Simulation summary

aqueous-phase [NbO(C₂H₃O₂)(C₂H₄O₂)(OH)₂(H₂O)], distorted octahedral, singlet, ligand bound by 2 carboxyl O, protonated at carboxyl O; ligand, in any protonation state: acetate | B3LYP-D4/C-PCM with no outer waters | d_min(Nb–O_carboxyl) 2.109 angstrom | longest bonded Nb–O(carboxy) distance 2.359 angstrom | Nb–O bond length for the oxo ligand 1.726 angstrom | length of the shortest Nb–OH bond 1.934 angstrom | maximum Nb–OH bond distance 1.944 angstrom | r(Nb–O_water) 2.272 angstrom